DFT results

Formula	Case	Theory	Remark	Result
the gas-phase silylation Mo(N(CH3)2)4 + SiH4 → Mo(N(CH3)2)3(SiH3) + HN(CH3)2	-	ωB97X-D3(BJ)	-	S(TS) − S(separated reactants) at 298 K and 1 bar on the triplet path -121.5 J/(mol K); zero-point correction to the triplet barrier height measured from the separated reactants 0.3 kJ/mol
gas-phase silylation reaction NbF5 + SiHCl3 → Nb(SiCl3)F4 + HF	-	ωB97X-D3(BJ)	-	entropy change from separated reactants to the transition state on the singlet potential energy surface at 298 K and 1 bar -170.4 J/(mol K); zero-point vibrational energy contribution to the enthalpy of activation from separated reactants along the singlet path -3.4 kJ/mol
gas-phase silylation reaction SiF4 + SiH4 → SiH3SiF3 + HF	-	ωB97X-D3(BJ)	-	entropy change from separated reactants to the transition state on the singlet potential energy surface at 298 K and 1 bar -123.9 J/(mol K); zero-point vibrational energy contribution to the enthalpy of activation from separated reactants along the singlet path -1.8 kJ/mol
gas-phase oxidative addition Ir(acac)(cod) + H2O → IrH(acac)(cod)(OH)	acac: acetylacetonate, cod: 1,5-cyclooctadiene	ωB97X-D3(BJ)	-	entropy change from separated reactants to the transition state on the singlet potential energy surface at 298 K and 1 bar -145.9 J/(mol K); zero-point vibrational energy contribution to the enthalpy of activation from separated reactants along the singlet path 0.0 kJ/mol
the gas-phase protolysis GeH4 + HCOOH → GeH3OCHO + H2	-	ωB97X-D3(BJ)	-	entropy change from separated reactants to the transition state on the singlet potential energy surface at 298 K and 1 bar -136.2 J/(mol K); zero-point vibrational energy contribution to the enthalpy of activation from separated reactants along the singlet path -4.5 kJ/mol
gas-phase silylation reaction Co(CH2CHCH2)(CO)3 + Si2H6 → Co(SiH3)(CO)3 + SiH3CH2CHCH2	-	ωB97X-D3(BJ)	-	entropy change from separated reactants to the transition state on the singlet potential energy surface at 298 K and 1 bar -170.5 J/(mol K); zero-point vibrational energy contribution to the enthalpy of activation from separated reactants along the singlet path 7.3 kJ/mol
gas-phase reaction CoCp(CO)2 + Si(NH2)4 → Co(NH2)(CO)2 + Si(NH2)3(cyclo[CHCHCHCHCH])	second reactant: a molecular model of an amino group; surface modeled: silicon nitride	ωB97X-D3(BJ)	another of the model's groups binds in the highest saddle, which may lie too low	S(TS) − S(separated reactants) at 298 K and 1 bar on the triplet path -167.4 J/(mol K); zero-point correction to the triplet barrier height measured from the separated reactants 0.0 kJ/mol
gas-phase protolysis WH2Cp2 + HCl → WH2CpCl + CpH	-	ωB97X-D3(BJ)	-	entropy change from separated reactants to the transition state on the singlet potential energy surface at 298 K and 1 bar -139.6 J/(mol K); zero-point vibrational energy contribution to the enthalpy of activation from separated reactants along the singlet path 14.0 kJ/mol
gas-phase oxidative addition Rh(MeCp) + H2O → RhH(MeCp)(OH)	-	ωB97X-D3(BJ)	-	entropy change from separated reactants to the transition state on the singlet potential energy surface at 298 K and 1 bar -156.5 J/(mol K); zero-point vibrational energy contribution to the enthalpy of activation from separated reactants along the singlet path -2.5 kJ/mol
gas-phase reaction HfI4 + cyclo[CH2SiH2CH2SiH2] → Hf(CH2SiH2CH2SiH2I)I3	second reactant: a molecular model of a carbosilane ring of two Si; surface modeled: a low-k organosilicate	ωB97X-D3(BJ)	another of the model's groups binds in the highest saddle, which may lie too low	entropy change from separated reactants to the transition state on the singlet potential energy surface at 298 K and 1 bar -181.0 J/(mol K); zero-point vibrational energy contribution to the enthalpy of activation from separated reactants along the singlet path 5.9 kJ/mol
the gas-phase ligand exchange Rh(CH2CHCH2)3 + SiH(CH3)3 → RhH(CH2CHCH2)2 + Si(CH2CHCH2)(CH3)3	-	ωB97X-D3(BJ)	-	entropy change from separated reactants to the transition state on the singlet potential energy surface at 298 K and 1 bar -187.5 J/(mol K); zero-point vibrational energy contribution to the enthalpy of activation from separated reactants along the singlet path 5.8 kJ/mol
gas-phase abstraction Mo(PhEt)2 + H → Mo(cyclo[C(CH2CH2)CHCHCHCHCH])(PhEt) + H2	PhEt: ethylbenzene	ωB97X-D3(BJ)	-	activation entropy ΔS‡ at 298 K and 1 bar for the doublet pathway from isolated reactants -90.7 J/(mol K); ΔZPVE from the separated reactants to the doublet TS -5.7 kJ/mol